Calculated properties

[r2SCAN+rVV10] amorphous Ga31In29Sn21Zn19 oxide (remark: a learned potential made the glass): density = 6.17 g/cm³
[r2SCAN+rVV10] amorphous Hf51Si24Y19La6 oxide (remark: a learned potential made the glass): density = 6.85 g/cm³